We ran r2SCAN+rVV10 on LiGaSnO4 [P4_122] and found that its density is 5.76 g cm⁻³, its energy relative to competing phases is 35 meV per atom and its atomisation energy per atom is 4.88 eV atom⁻¹.
When HgU2O7 [R-3m] is calculated with r2SCAN+rVV10, the density is 10.21 g cm⁻³, the energy relative to competing phases is 24 meV per atom and the atomisation energy per atom is 5.93 eV atom⁻¹.
When Ni9Sb4As6 [P21/m] is calculated with r2SCAN, the density is 8.04 g cm⁻³, the energy relative to competing phases is 41 meV per atom, the atomisation energy per atom is 3.88 eV atom⁻¹ and the DOS(EF) is 0.48 per eV per atom.
When Ca2Au2Pb [P4/mbm] is calculated with PBE, the density is 8.82 g cm⁻³, the energy relative to competing phases is -35 meV per atom, the atomisation energy per atom is 3.28 eV atom⁻¹ and the DOS(EF) is 0.41 per eV per atom.
When Sc2Ir3Si [P6_3/mmc] is calculated with r2SCAN, the density is 12.13 g cm⁻³, the energy relative to competing phases is 17 meV per atom, the atomisation energy per atom is 6.74 eV atom⁻¹ and the DOS(EF) is 0.50 per eV per atom.
We ran r2SCAN on K2Tl10U3O15 [Cm] and found that its density is 8.63 g cm⁻³, its energy relative to competing phases is 21 meV per atom and its atomisation energy per atom is 4.64 eV atom⁻¹.
We ran r2SCAN+rVV10 on PtS [P4_2/mmc] and found that its density is 10.22 g cm⁻³, its energy relative to competing phases is -101 meV per atom and its atomisation energy per atom is 5.12 eV atom⁻¹. When it is measured, the density is 10.04 g/cm³ (298 K) and the cohesive energy is 921 kJ/mol (heats of formation).
When TlBiO2 [C2/c] is calculated with r2SCAN+rVV10, the density is 9.05 g cm⁻³, the energy relative to competing phases is 31 meV per atom and the atomisation energy per atom is 3.73 eV atom⁻¹.
We ran r2SCAN on LaDyNi4 [F-43m] and found that its density is 9.55 g cm⁻³, its energy relative to competing phases is 26 meV per atom and its DOS(EF) is 0.39 per eV per atom.
We ran r2SCAN on Au5Sn [P-62m] and found that its density is 16.58 g cm⁻³, its energy relative to competing phases is 41 meV per atom, its atomisation energy per atom is 3.40 eV atom⁻¹ and its DOS(EF) is 0.33 per eV per atom. When Au5Sn (ζ', R32) is measured, the density is 16300 kg/m³.
We ran r2SCAN on wurtzite AlSb [P6_3mc] and found that its density is 4.19 g cm⁻³, its energy relative to competing phases is 8 meV per atom and its atomisation energy per atom is 3.33 eV atom⁻¹. As measured, AlSb (F-43m) has a density of 4.28 g/cm³. As measured, AlSb (ZnS type, F-43m) has a cohesive energy of 160 kcal/mol (atomization enthalpy at 298 K, thermochemical cycle).
When PaPd2Sn [Fm-3m] is calculated with r2SCAN, the density is 11.69 g cm⁻³, the energy relative to competing phases is 33 meV per atom, the atomisation energy per atom is 5.08 eV atom⁻¹ and the DOS(EF) is 0.47 per eV per atom.
When Tl2CuInCl6 [R3] is calculated with r2SCAN+rVV10, the density is 5.20 g cm⁻³ and the atomisation energy per atom is 3.14 eV atom⁻¹.
We ran r2SCAN on Hf4NS [P-6m2] and found that its density is 12.16 g cm⁻³, its energy relative to competing phases is 114 meV per atom, its atomisation energy per atom is 6.68 eV atom⁻¹ and its DOS(EF) is 0.47 per eV per atom.
We ran r2SCAN on KWO3 [Pm-3m] and found that its density is 7.45 g cm⁻³, its energy relative to competing phases is -18 meV per atom, its atomisation energy per atom is 5.80 eV atom⁻¹ and its DOS(EF) is 0.20 per eV per atom.
When PbHfO4 [Pc] is calculated with r2SCAN+rVV10, the density is 10.11 g cm⁻³, the energy relative to competing phases is 34 meV per atom and the atomisation energy per atom is 5.94 eV atom⁻¹.